Computed values

Q: What does GGA-PBEsol give for a (110) slab of cubic elemental manganese (Mn) (space group Fm-3m, no. 225) (12.4 Å thin film) (remark: doubtful: it includes the strain energy of another functional's geometry)?
A: The surface energy is 3.42 J/m2.

Task: estimate the GGA-PBE result for an o-hafnium(IV) oxide(100) slab (space group Pca2_1, no. 29) (5.3 Å thin film).
Answer: ionization energy 7.25 eV

Task: estimate the GGA-PBEsol result for an orthorhombic Ni2CuSn(100) slab (space group Ama2, no. 40) (8.5 Å thin film).
Answer: mean distance to the nearest neighbour 2.520 Å, distance between the film's outermost nuclei 6.760 Å and shortest distance between two atoms 2.472 Å

Task: estimate the GGA-PBEsol result for cubic Hf6ZrTiN8 (space group Fm-3m, no. 225).
Answer: calculated band gap 0.00 eV

Task: estimate the GGA-PBEsol result for an orthorhombic HfPtGe2(100) slab (space group Pmn2_1, no. 31) (7.7 Å thin film) (remark: doubtful: it includes the strain energy of another functional's geometry).
Answer: surface energy 1.58 J/m2

Q: What does rVV10 give for a 2D form of trigonal ordered Ta0.75Nb0.25S2 (space group P-3m1, no. 164) (3 monolayers)?
A: The cleavage energy is 0.48 J/m2.

Task: estimate the SevenNet-l3i5+D3(BJ) (machine-learned potential) result for orthorhombic BiSbO2Br2 (space group Imma, no. 74).
Answer: volume 20.4 Å³/atom

Task: estimate the rSCAN result for tetragonal BaPbTi2O6 (space group I4mm, no. 107) (remark: doubtful).
Answer: hole mass (harmonic mean over directions) 1.157 m_e